Simulation summary

K2Ti2F4BrCl3 [I4mm] by PBEsol => electronic density of states near the Fermi level (within about 0.4 eV) 0.396 states/eV per atom, spin polarization near the Fermi level 95.97 %, GH 24.49 GPa, E_Hill 63.09 GPa, maximum phonon frequency at Γ (simulation cell) 489.7 cm⁻¹, largest atomic spin magnetic moment 0.760 μB
Mg6CdZnTe8 [P4/mmm] by BLYP (remark: doubtful) => electronic density of states near the Fermi level (within about 0.4 eV) 0.297 states/eV per atom